When a (10-11)-oriented Ni5Sc surface [P6/mmm] (outermost layer a half layer of Ni, subsurface Ni and ScNi2) is calculated with DFT-r2SCAN, the direction-averaged surface stress (tensile positive) is 1.4 N/m.
We ran DFT-r2SCAN on a (100)-oriented skutterudite-type NiSb3 surface (outermost layer a half layer of Sb, subsurface Sb and Ni) and found that its direction-averaged surface stress (tensile positive) is 0.9 N/m.
We ran DFT-r2SCAN on a (101)-oriented FeHfP surface [Pnma] (outermost layer HfP, subsurface Hf) and found that its direction-averaged surface stress (tensile positive) is 2.1 N/m.
We ran DFT-r2SCAN on a (10-14)-oriented alpha-NaFeO2-type HfN2Sr surface [R-3m] (outermost layer N, subsurface SrHf) and found that its direction-averaged surface stress (tensile positive) is 2.3 N/m.
We ran DFT-r2SCAN on a (001)-oriented LuSbZr surface [I4/mmm] (outermost layer Lu, subsurface Sb) and found that its direction-averaged surface stress (tensile positive) is -0.7 N/m.
We ran DFT-r2SCAN on a (001)-oriented Ca5Si3 surface [I4/mcm] (outermost layer a half layer of Si, subsurface 2 Ca) and found that its direction-averaged surface stress (tensile positive) is -0.9 N/m.
When a (010)-oriented Ir2Ti3W surface [Cmmm] (outermost layer TiIr, subsurface TiW) is calculated with DFT-r2SCAN, the direction-averaged surface stress (tensile positive) is 2.4 N/m.
We ran DFT-r2SCAN on the (100) surface of HfNiGe [Pnma] (ending in Hf over Ni) and found that its direction-averaged surface stress (tensile positive) is 0.8 N/m.